Formula  Symmetry  Case  Functional  Remark  Result
zinc blende aluminum arsenide  F-43m  P_i diffusion, path: the lowest for long-range travel, charge +1  GGA-PBEsol  not checked against measurements  migration barrier 0.58 eV
solid iridium formation via IrF6(g) + 3/2 CH3OH(g) → Ir(s) + 3/2 CO(g) + 6 HF(g)  -  -  optB88-vdW//rev-vdW-DF2  this method missed its lab check, putting depositions too far uphill  electronic reaction energy -3.37 eV; reaction free energy with each gas at 1 bar (200 °C) -7.01 eV; reaction free energy with each gas at 1 bar (300 °C) -7.71 eV; reaction free energy with each gas at 1 bar (400 °C) -8.41 eV
β-Si3N4(0001) with 6.0 NH2 and 6.0 NH per nm²  -  N atom (in ClH7HfN3Si; bonded to H, Si and Hf) of the adsorbed product of the step Hf-N-H* + SiH2Cl2 → Hf-N-SiH2Cl* + HCl (earlier: HfCl4 binds at N-H and loses Cl as HCl, then NH3 replaces the grafted group's Cl with NH2, releasing HCl (three times)), coverage 0.67 per nm²  r²SCAN ΔSCF on r²SCAN+rVV10 geometries  its lab check passed, but had no case like this; the product may have lower forms  core-level N 1s binding energy (from the vacuum level of the adsorbate-free surface, calibrated to one measured line) 399.91 eV; core-level N 1s binding-energy shift (relative to the substrate's own line) -0.51 eV; initial-state part of the N 1s shift (relative to the substrate's own line) -0.75 eV; final-state (screening) part of the N 1s shift (relative to the substrate's own line) 0.24 eV
the reactant complex of the gas-phase ligand exchange SiCl4 + Al(C2H5)3 → SiCl3CH2CH3 + Al(C2H5)2Cl  -  singlet  PBE0-D3(BJ)//ωB97X-D3(BJ)  not checked against measurements  enthalpy at 298 K relative to the separated reactants -22.0 kJ/mol
the reaction MoH(Cp)* → MoH* + (Cp)* on Si-terminated hexagonal MoSi2(10-11)  -  -  rev-vdW-DF2  this method missed its lab check; the saddle has no imaginary mode on a rigid slab  activation barrier from the adsorbed reactant 2.71 eV
Hg–Pb pair (neutral atoms, isolated)  -  lowest-lying state found, measured from the free-atom dissociation limit  scalar-relativistic ωB97M-V  not checked against measurements  interaction energy (0.45 Å apart) 8448.0 eV; interaction energy (0.5 Å apart) 5907.6 eV; interaction energy (0.6 Å apart) 3148.1 eV; interaction energy (0.7 Å apart) 1801.7 eV; interaction energy (0.8 Å apart) 1071.2 eV; interaction energy (0.9 Å apart) 658.7 eV
Cu on Sn's site in free-standing monolayer 1T-SnS2  -  -  HSE06 hybrid DFT  the same atoms are lower as another defect; such values missed their lab check  transition level above valence band (+2/+1) 0.30 eV; transition level below conduction band (+2/+1) 2.23 eV; transition level relative to the vacuum level (+2/+1) -7.15 eV; transition level above valence band (+1/0) 0.93 eV; transition level below conduction band (+1/0) 1.59 eV; transition level relative to the vacuum level (+1/0) -6.51 eV
diamond (carbon)  -  substitutional Li atom (LiC), most favourable atomic arrangement for each defect charge  HSE06 hybrid DFT  the spin is unsure  transition level above valence band (+1/0) 0.96 eV; pressure coefficient of the transition level's height above the valence band (+1/0) 1 meV/GPa; pressure coefficient of the transition level's depth below the conduction band (+1/0) 4 meV/GPa
bare W(110)  -  one impact of a neutral 25 eV H atom, incident along the normal, aimed at a point 0.1 Å from the highest W atom, on a line that passes 0.10 Å from W at the top and 1.48 Å from W 2.1 Å below the top, slab at 0 K, depths below the host's highest atom, negative above it  r²SCAN molecular dynamics  one trajectory, not a mean; leaves out the loss to the electrons, which may be larger  gain in potential energy (at 0.1 fs) -0.41 eV; gain in potential energy (at 1 fs) -1.63 eV; gain in potential energy (at 1.9 fs) -2.12 eV; gain in potential energy (at 2.8 fs) 10.08 eV; gain in potential energy (at 3.4 fs) 24.71 eV; gain in potential energy (at 4.4 fs) 1.45 eV
gaseous Si(NMe2)2(OiPr)  -  name: bis(dimethylamido)(isopropoxo)silicon  binary-encounter-Bethe (BEB) theory on Hartree-Fock orbitals with an ωB97M-V threshold  not checked against measurements  total electron-impact ionization cross section at 8 eV 0.255 Å²; total electron-impact ionization cross section at 10 eV 0.678 Å²; total electron-impact ionization cross section at 12 eV 1.44 Å²; total electron-impact ionization cross section at 15 eV 3.33 Å²; total electron-impact ionization cross section at 20 eV 8.92 Å²; total electron-impact ionization cross section at 30 eV 17.8 Å²
amorphous HfO2 between TaN(001) electrodes with 4.8 more O per nm²  -  O atom (bonded to 4 Hf at 2.06 to 2.56 Å; 3.8 Å into the amorphous HfO2 from the electrode's outer plane) in a stack  PBEsol ΔSCF on r²SCAN geometries  atoms' shifts narrowly missed their lab check; one small model of the interface; the stack has a lower, rebuilt form; the shift's zero is unsure by a few tenths of an eV  core-level O 1s binding-energy shift (relative to the mean line 3 to 5.5 Å from the metal in the amorphous HfO2) 0.33 eV; initial-state part of the O 1s shift (relative to the mean line 3 to 5.5 Å from the metal in the amorphous HfO2) 0.34 eV; final-state (screening) part of the O 1s shift (relative to the mean line 3 to 5.5 Å from the metal in the amorphous HfO2) -0.01 eV
gas-phase reaction Ru(C2H5)Cp(CO)2 + cyclo[CH2SiH2CH2SiH2] → Ru(CH2SiH2CH2SiH2CH2CH3)Cp(CO)2  -  second reactant: a molecular model of a carbosilane ring of two Si; surface modeled: a low-k organosilicate  ωB97X-D3(BJ)  -  transition-state entropy at 298 K and 1 bar (relative to the separated reactants, singlet path, step 2 of 2) -194.8 J/(mol K); zero-point contribution to the transition-state enthalpy (relative to the separated reactants, singlet path, step 2 of 2) 3.8 kJ/mol
hydroxylated bixbyite In2O3(111), with 3.4 bridging OH per nm², after replacing 1.1 OH per nm² by Br  -  reaction OH(surface) + 1/2 Br2(g) → Br(surface) + 1/2 O2(g) + 1/2 H2(g), 1.78 nm² cell  r²SCAN+rVV10  not checked against measurements  mean reaction energy (from zero up to this coverage) 0.69 eV
amorphous InGaZnO4  -  O atom (neighbours Ga at 1.95 Å (which has 3 O), Ga at 1.96 Å (5 O), In at 2.06 Å (4 O); 2.37 Å from the defect) at an O vacancy (charge 0; the missing O was bonded to 2 In, 1 Ga and 1 Zn; nearest metals Ga at 1.4 Å, In at 2.0 Å, Zn at 2.5 Å, In at 2.7 Å and Zn at 3.2 Å)  LAK on r²SCAN geometries  such values missed their lab check; a learned potential made the glass  quadrupole coupling C_Q of ¹⁷O 4.76 MHz; field-gradient asymmetry η 0.36
neodymium-doped tetragonal HfO2 (space group P42/nmc) with Nd on 6.25% of its cation sites and compensating vacancies on 1.56% of its O sites  -  coherent with the (001) plane of the polar phase at -2% biaxial strain, in its own most stable orientation, one SQS supercell (Hf30Nd2O63)  r2SCAN meta-GGA  not checked against measurements; the tetragonal cell is distorted, and is tetragonal only on average  shortest edge of the pseudocubic cell 4.953 Å; middle edge of the pseudocubic cell 5.169 Å; longest edge of the pseudocubic cell 5.170 Å
a Ga dangling bond (backed by two As and one O) near the interface of Al2O3 on cation-terminated In0.5Ga0.5As(001)  -  0.3 Å into the In0.5Ga0.5As from interface 2, the lower cation-terminated (001) face of In0.5Ga0.5As against Al2O3  TASK  one site in one model; shallow levels aren't counted  stable charge across the gap of In0.5Ga0.5As 1 e
freestanding (-101)-oriented monoclinic HfO2 (P21/c) thin film with a thickness of 8 cation layers  -  peroxide-type oxygen adsorption on both sides, 3 O per side per 35 Å² cell  PBEsol on r²SCAN+rVV10 geometries  not checked against measurements  surface energy (mean of both faces, relative to the crystal and free O2 at 0 K) 2.0 J/m²; energy relative to the bulk monoclinic (P21/c) phase and free O2 at 0 K 541.7 meV per cation; energy change from the bare film (per O added as a peroxide, taking up O2, negative if favorable) 0.365 eV; magnitude of the difference between its faces' vacuum levels 0.00 eV
aqueous cleavage of the Sn-O bond of Sn(OH)3-OZn(OH)(H2O)2 (a cluster model of an oxide of In, Ga, Zn or Sn, such as IGZO or ITO) by H3PO4  -  plus 3 explicit H2O, etchant conc. 1 M, route beginning with attachment of the incoming group to the metal  ωB97M-V/C-PCM//B3LYP-D4  this method missed its lab check; includes the metal's uptake of water; the metal may hold too few waters; forms with a further bridge, which can be much lower, were left out  Gibbs energy of the reactant complex relative to the separated reactants (25 °C) -111.3 kJ/mol; Gibbs energy of the first intermediate relative to the separated reactants (with the bond whole and a new group other than water on the metal, 25 °C) -144.4 kJ/mol; Gibbs energy of the second intermediate relative to the separated reactants (with the bond whole and a new group other than water on the metal, 25 °C) -102.1 kJ/mol; Gibbs energy of the third transition state relative to the separated reactants (Sn-O breaks, 25 °C) -96.0 kJ/mol; Gibbs energy of the product complex relative to the separated reactants (25 °C) -88.1 kJ/mol
the reactant complex of the gas-phase protolysis RhCl(CO)2 + HCOOH → Rh(HCOO)(CO)2 + HCl  -  singlet  ωB97X-D3(BJ)  -  Rh-Cl distance (bond that the reaction breaks) 2.35 Å; Rh-Cl Mayer bond order (bond that the reaction breaks) 0.63; H-O distance (bond that the reaction breaks) 1.01 Å; H-O Mayer bond order (bond that the reaction breaks) 0.82; Rh-O distance (bond that the reaction forms) 2.14 Å; Rh-O Mayer bond order (bond that the reaction forms) 0.25
Si substituting for Ti in a stack of amorphous HfO2 sandwiched between TiN(001) electrodes, with 5.2 nm⁻² of excess O  -  0.9 Å from the outermost electrode layer at interface 1, site with 5 N + 1 O nearest neighbours, areal density 8.6×10¹³ cm⁻²  LAK  one site in one model; the defect moves or rebonds away from this site; includes another atom's leaving its site; only its sign was checked against measurements  shift of the electron barrier (positive if the effective work function rises) -0.40 eV
In-Ga-Zn oxide (amorphous, 1:2:1 metal atomic ratio)  -  Ga atom (bonded to 5 O; 3.09 Å from the defect) at an O vacancy holding one H (charge +1; as H on metal; the missing O was bonded to 1 In, 1 Ga and 1 Zn; nearest metals Ga at 1.8 Å, In at 2.1 Å, Zn at 2.5 Å, Ga at 2.8 Å and Zn at 3.4 Å)  LAK on r²SCAN geometries  such values missed their lab check; a learned potential made the glass  quadrupole coupling C_Q of ⁷¹Ga 8.3 MHz
clean cubic TaN(100) in a distorted geometry  -  Si atom (in H4NSi2; bonded to 3 H and N) of reacted trisilylamine (split into SiH2 (on N and Ta), 3 × H (on Ta) and H4NSi2 (on N and Ta)), adsorption density 0.65 nm⁻²  r²SCAN ΔSCF on r²SCAN+rVV10 geometries  its lab check passed, but had no case like this; the thin slab distorts; the surface is metastable, as it has a lower form; the slab is probably too thin, so it may be 0.4 eV off; other products may be lower  core-level Si 2p3/2 binding energy (from the Fermi level, calibrated to one measured line) 101.45 eV
Ag  Fm-3m  cleavage through a sheet of Cu on Ag sites in the (111) plane, 3.42 Cu per nm² or 1 per 4 primitive cells of the plane, neutral cell, cut between atomic planes 2.37 Å apart  PBEsol on rescaled r²SCAN geometries  the same calculation in r2SCAN missed its lab check  change in the relaxed work of separation per Cu atom (its segregation energy from the crystal to the new surface, negative if it embrittles) 0.15 eV; relative change in the relaxed work of separation (from the pure crystal's) 4.1 %
In-Ga-Zn oxide (amorphous, 5:1:3 metal atomic ratio)  -  In atom (bonded to 5 O; 2.82 Å from the defect) at an O vacancy (charge +2; the missing O was bonded to 3 In and 1 Zn; nearest metals In at 2.3 Å, In at 2.7 Å, Zn at 2.7 Å, In at 2.8 Å and In at 3.4 Å)  r2SCAN meta-GGA  not checked against measurements; a learned potential made the glass; includes a lasting rearrangement of the glass; without the cell's charged background, about 0.2 eV higher per unit of positive charge; with the core hole its sign may differ  initial-state In 1s binding-energy shift (relative to its element's mean in the defect-free film) -0.02 eV; initial-state In 1s binding-energy shift (relative to the same atom without the defect) -0.27 eV
gaseous sulfuryl chloride (SO2Cl2)  -  Cl atom (bonded to S; one of 2 alike), one molecule in free space  PBEsol ΔSCF on r²SCAN+rVV10 geometries  -  core-level Cl 2p3/2 binding energy (from the vacuum level, calibrated to one measured line) 207.28 eV; core-level Cl 2p3/2 binding-energy shift (relative to Cl bonded to H in gaseous HCl) -0.11 eV
beta-gallium(III) oxide  -  interstitial C (C_i), μ_tot(q = 0) = 0 μB, μ_tot(q = -1) = 1 μB, q = 0 in a metastable atomic configuration  HISS  a lower electronic state was found; such values missed their lab check  vertical photoionization energy (electron release from charge -1) 2.98 eV
XeF2* on hexagonal La2O3(0001) hydroxylated to 10.0 OH per nm²  -  non-dissociative adsorption, θ = 0.83 nm⁻²  r²SCAN+rVV10  one of several forms of this termination; the surface is metastable, as it has a lower form; at best metastable, as a reacted form is lower in r2SCAN+rVV10  shortest bond from adsorbate Xe to surface La 4.10 Å; shortest hydrogen bond (O-H···F, from the surface's H to the acceptor) 2.05 Å; largest change in Xe-F bond length on adsorption 0.026 Å
decomposition of surface-bound CH2CCCHCHC to surface-bound CHCCCHCHC and hydrogen adatom on Rh(211)  -  -  rev-vdW-DF2  not checked against measurements  reaction energy (each species adsorbed separately) -0.05 eV
Si0.5Ge0.5(100)-(2×1) with one Cl per dimer atom  -  removal of one surface atom as GeCl(g), 1.23 nm² surface cell  rev-vdW-DF2//r²SCAN+rVV10  not checked against measurements; an upper bound; one random arrangement of the alloy  removal energy (at the easiest site found, with any ligands taken from the surface) 4.45 eV
aqueous Si–Ge oxidation reaction between H2O2 and the SiH(GeH3)2–GeH3 molecular cluster model of SiGe  -  microsolvated by 3 additional waters, 1 mol/L etchant, concerted oxidation  PBE0-D3(BJ)/SMD//B3LYP-D4  this method missed its lab check; the change with temperature is unreliable; ωB97M-V's barriers for Ge and SiGe are far above those from measured etch rates  log10 of the Eyring rate per bond in s⁻¹ (80 °C, 1 mol/L of etchant) -7.2
amorphous In-Zn oxide (In:Zn = 1:1)  -  O atom (of a hydroxyl; neighbours Zn at 2.05 Å (which has 4 O), In at 2.11 Å (4 O); H at 0.977 Å; 0.98 Å from the defect) at an O vacancy holding two H (charge +2; as one H on metal and a hydroxyl; the missing O was bonded to 4 In; nearest metals In at 1.9 Å, In at 2.2 Å, In at 2.3 Å, In at 2.3 Å and Zn at 3.5 Å)  r2SCAN meta-GGA  such values missed their lab check; a learned potential made the glass; the sign means little, as η is near 1  quadrupole coupling C_Q of ¹⁷O -5.76 MHz; field-gradient asymmetry η 0.94
CCHCHCHCC(a) → CHCHCHC(a) + C2(a) at the Si-terminated WSi2(112) surface, tetragonal polymorph  -  -  harmonic transition-state theory on optB88-vdW//rev-vdW-DF2  the same calculation in rev-vdW-DF2 missed its lab check on barriers  log10 of the forward rate constant in s⁻¹ (200 °C) -4.8; log10 of the forward rate constant in s⁻¹ (300 °C) -1.6; log10 of the forward rate constant in s⁻¹ (400 °C) 0.6; log10 of the backward rate constant in s⁻¹ (300 °C, per site at unit coverages) 4.7